We ran harmonic transition-state theory on rev-vdW-DF2 on the reaction N(CH3)2* → CH3NCH2* + H* on Si-terminated Mo3Si(110) (remark: this method missed its lab check on barriers) and found that its log10 of the forward rate constant in s⁻¹ (200 °C) is 4.1, its log10 of the forward rate constant in s⁻¹ (300 °C) is 5.6, its log10 of the forward rate constant in s⁻¹ (400 °C) is 6.6 and its log10 of the backward rate constant in s⁻¹ (300 °C, per site at unit coverages) is 8.4.
We ran harmonic transition-state theory on RPBE//rev-vdW-DF2 on the dissociation of adsorbed RuH2(PF3)3 into adsorbed RuH(PF3)3 and H on Ru(0001) and found that its log10 of the forward rate constant in s⁻¹ (200 °C) is 11.0, its log10 of the forward rate constant in s⁻¹ (300 °C) is 11.4, its log10 of the forward rate constant in s⁻¹ (400 °C) is 11.7 and its log10 of the backward rate constant in s⁻¹ (300 °C, per site at unit coverages) is 10.0.